Computed values

vacancy-ordered double perovskite dipotassium hexachloropalladate (#225); DFT (r2SCAN); bulk modulus 18 GPa
Ag2SrSiTe4 (#23); r2SCAN+rVV10; bulk modulus 34 GPa
Ga2ZnCa2 (#12); DFT (r2SCAN); bulk modulus 49 GPa
Sr2LaZn2 (P4/mbm); DFT (r2SCAN); bulk modulus 29 GPa